DFT results

- La3Pd2Cu3(021) (space group #63): DFT-r2SCAN workfunction 2.9 eV